Calculated properties

Q: What does HSE06 give for In on Sn's site in rutile SnO2 [P42/mnm] (charge +1, spin 1, about C2v symmetry, nucleus: O with 2 Sn at 2.17 to 2.18 Å and 1 In at 2.31 Å, with the most spin, mean of 2 alike)?
A: The principal component of A(¹⁷O) with the smallest absolute value is 39.8 MHz, the ¹⁷O A-tensor eigenvalue of intermediate magnitude is 40.5 MHz, the ¹⁷O HFC principal value Aii (greatest in magnitude) is -158 MHz and the A_iso^core(¹⁷O) is 56.8 MHz.

Q: What does DD-PBE0 on HSE06 geometries give for Mo_Zr in monoclinic zirconium(IV) oxide (defect charge -1, electron spin 3/2, point symmetry ~C1)?
A: The N↑ − N↓ summed over all Mo atoms is 2.42 electrons, the N↑ − N↓ summed over all O atoms is 0.49 electrons and the N↑ − N↓ summed over all Zr atoms is 0.09 electrons.

Q: What does rev-vdW-DF2 give for interstitial P in the subsurface of Si-terminated PtSi(011) (axes b < a < c, 1.3 P atoms/nm², most stable site 2.37 to 4.73 Å deep) (remark: metastable, as a structure with a displaced host atom lies lower)?
A: The perpendicular height of phosphorus measured from the outermost atoms of the clean surface is -5.43 Å, the closest phosphorus–silicon contact distance is 2.19 Å, the closest phosphorus–platinum contact distance is 2.31 Å and the Bader charge on P is -0.74 e.

Task: estimate the rev-vdW-DF2//r²SCAN+rVV10 result for the etch step F(g) → F (on the site's own Ge), with none of the surface's bonds parted (the first reaction of F• near the Ge-Ge back bond of (*Ge)2GeF2; once the site has reacted with 1 F2) on Ge(111), with one F on each top Ge atom (1.25 nm² cell) (remark: not checked against measurements; an adsorbed atom starts beneath the surface; its electronic state is in doubt).
Answer: reaction energy referenced to the separated reactants -3.38 eV